Q: What does r2SCAN+SOC give for TaZn₃(0001) surface (P6₃/mmc, No. 194) (20.0 Å thick film) (remark: doubtful)?
A: The DOS near EF (about ±0.2 eV) is 0.475 states/eV per atom.

Q: What does r2SCAN meta-GGA give for Pd₂In (C2/m, No. 12)?
A: The DOS near EF (about ±0.2 eV) is 0.276 states/eV per atom.

Q: What does GGA-PBEsol give for Y₄Au₅In(110) surface (P4/mmm, No. 123) (5.0 Å thick film)?
A: The DOS near EF (about ±0.2 eV) is 0.795 states/eV per atom.

Q: What does GGA-PBEsol give for the (11-20) surface of Ni2AgIn2 (P-3m1) (8.6 Å film) (remark: doubtful)?
A: The DOS near EF (about ±0.2 eV) is 0.624 states/eV per atom.